Computed values

r²SCAN gives ZrO$_2$ (Pca2₁) doped with Ge at 6.25% of the cation sublattice ((111) film, +2% biaxial strain, one Zr$_{30}$Ge$_2$O$_{64}$ SQS) (remark: not checked against measurements; the polar phase is strongly distorted) a calculated band gap (counting any defect levels) of 4.38 eV.
ωB97M-V//ωB97X-D3(BJ) predicts that the gas-phase dissociative ionization e⁻ + In(vinyl)2 → In(vinyl) + C2H3⁺ + 2 e⁻ (remark: not checked against measurements) has a thermochemical threshold energy at 0 K of 9.87 eV.
HISS + transition-state theory with r2SCAN prefactors predicts that O-vacancy defect in an a-In-Zn-O film composition of In:Zn = 1:3 (atomic) (sample #7, 153 atoms) (remark: a learned potential made the glass; not checked against measurements; corrected for the glass's own relaxation) has a log10 of the defect's diffusivity in cm²/s (at 400 °C, Fermi level at the conduction band minimum, with trapping at charge 0) of -12.2.
transition-state theory on rev-vdW-DF2//r2SCAN+rVV10 (no better than guessing on published processes) predicts that the initial uptake of (ethylcyclopentadienyl)(pyrrolyl)ruthenium after the inhibitor bis(dimethylamino)dimethylsilane (100 Pa; a layer with a one-molecule gap in each cell wherever it stays, which leaves SiOCH with none) on bare Ru(0001) versus methylated amorphous SiO2 (a model of SiOCH), with 2.8 Si-CH3 and 1.4 OH per nm² (precursor at 10 Pa) (remark: this method missed its lab check on sticking probabilities; first steps on ideal surfaces, not a film's selectivity; one patch of a glass that a learned potential made; the limits are for a further step that takes 1 s or no time; the slab may have a lower form; this approach missed its lab check on selectivity; uptake on Ru(0001) is rough) has a lower limit of log10 of the uptake rate on Ru(0001) over that on SiOCH (150 °C) of 7.7 and a upper limit of log10 of the uptake rate on Ru(0001) over that on SiOCH (150 °C) of 12.8.
LDA predicts that Sc-doped rutile TiO$_2$ with 1 Sc replacing Ti and 1 interstitial H per 16 formula units (energetically most favorable arrangement found, stress-free (P1), referred to the ideal rutile cell with a ≤ b) (remark: not checked against measurements; the rutile cell can't hold a distortion that may lower it) has a lattice constant a of 4.519 Å, a lattice constant b of 4.618 Å, a lattice constant c of 2.938 Å, a volume per formula unit of 30.65 Å³ and a largest deviation of a cell angle from 90° of 0.6 degrees.
r2SCAN on HSE06 geometries gives the ($\mathrm{Mg_{Ga}}$ + $\mathrm{V_{Ga}}$) complex in GaN (charge -1, spin 3/2, about C1 symmetry, nucleus: N with 3 Ga at 1.93 to 1.94 Å, 3.6 Å from the atom with the most spin) (remark: in a test radical the isotropic part was over 25% off the all-electron value) an isotropic ¹⁴N hyperfine coupling a of 19.4 MHz and an axial ¹⁴N hyperfine coupling b (A∥ = a + 2b) of 11.9 MHz.
optB88-vdW//r2SCAN+rVV10 gives the reaction [C4H9S]* + AlMe3 → Me* + [C4H9S]AlMe2 (AlMe3 = trimethylaluminium) at a full inhibitor layer of butanethiol (bound by BuSH → C4H9S* + ½ H2; 6.1 per nm²) on clean (111) surface of copper (1.48 nm² supercell) (remark: not checked against measurements) a reaction energy (from the separated reactants to the separated products) of 1.45 eV.
r2SCAN+rVV10 gives Si(OEt)4 adsorbed on a free sheet of graphene (undissociated, 0.77 molecules/nm²) (remark: not checked against measurements) an adsorption energy (negative if bound) of -0.75 eV.
ωB97M-V/SMD//B3LYP-D4 with no outer waters gives the water-solvated [Sb(OH)$_3$] complex (TPY-3 geometry, singlet spin state) a lowest Wiberg bond order from Sb to hydroxide of 0.69 and a highest Wiberg bond order from Sb to hydroxide of 0.71.
r²SCAN predicts that an In atom (neighbours O at 2.02, 2.06, 2.14, 2.15 and 2.25 Å; nearest metal In at 3.26 Å; 4.81 Å from the defect) at an O vacancy holding one H (charge 0; as H on metal; the missing O was bonded to 1 In, 1 Ga and 2 Zn; nearest metals In at 1.7 Å, In at 2.2 Å, In at 2.3 Å, Zn at 2.9 Å and Ga at 3.4 Å) in a-InGaZnO (In:Ga:Zn = 4:2:3) (remark: a learned potential made the glass; this form is never the stable one in HSE06) has a net s spin on the atom (in its PAW sphere) of 0.003 electrons, a net p spin on the atom (in its PAW sphere) of 0.002 electrons and a net d spin on the atom (in its PAW sphere) of 0.001 electrons.
r²SCAN predicts that substitutional Ru on the Ti site in amorphous TiN (site average) (remark: a learned potential made the glass) has a Bader charge of Ru of 0.10 e, a Bader volume of Ru of 17.5 Å³, a magnetic moment of Ru of 0.0 μB and a distance from Ru to its nearest atom of 2.04 Å.
LC-ωPBE-D3(BJ)/SMD//B3LYP-D4 with no outer waters predicts that the aqueous conversion of [Zn(CH5N)(H2O)5]²⁺ (octahedral, singlet, ligand bound by 1 amine N) to [Zn(CH5N)(H2O)4]²⁺ (trigonal bipyramidal, singlet, ligand bound by 1 amine N) (balanced by liquid water; ligand, in any protonation state: methylamine) (remark: not checked against measurements) has a standard Gibbs energy change at 25 °C of -2.4 kJ/mol.
B2GP-PLYP-D3(BJ)//ωB97X-D3(BJ) predicts that the gas-phase dissociative electron attachment e⁻ + Zn(OiPr)2 → Zn(OiPr) + OiPr⁻ (remark: not checked against measurements) has a thermochemical threshold energy at 0 K of 1.93 eV.
r²SCAN gives a Zn atom (bonded to 4 O; 3.62 Å from the defect) at an O vacancy holding two H (charge +2; as one H on metal and a hydroxyl; the missing O was bonded to 1 In, 1 Ga and 1 Zn; nearest metals Zn at 1.7 Å, Ga at 2.0 Å, In at 2.8 Å, Zn at 3.3 Å and Zn at 3.3 Å) in a-InGaZnO (In:Ga:Zn = 5:1:6) (remark: not checked against measurements; a learned potential made the glass; without the cell's charged background, about 0.2 eV higher per unit of positive charge; with the core hole its sign may differ) an initial-state Zn 1s binding-energy shift (relative to its element's mean in the defect-free film) of 0.22 eV and an initial-state Zn 1s binding-energy shift (relative to the same atom without the defect) of 0.08 eV.
r2SCAN+rVV10 gives polar orthorhombic (Pca21) HfO2 with Al on 6.25% of the cation sites and Nb on 6.25% of the cation sites (stress-free, one quasi-random Hf28Al2Nb2O64 cell, uniform polarization reversal through the tetragonal structure) (remark: the tetragonal structure is distorted) a mean travel of the anions relative to the cations of 0.517 Å and an effective charge of an anion over its travel of -1.95 e.
rev-vdW-DF2 with HSE06 band edges predicts that a $\mathrm{Sc_{Hf}}$ center in monoclinic HfO$_2$ in P2$_1$/c (μ$_i$ = μ$_i$(pure element) for every species) (remark: not checked against measurements) has a formation energy with Fermi level in mid gap of 0.66 eV and a most stable charge with Fermi level in mid gap of -1 e.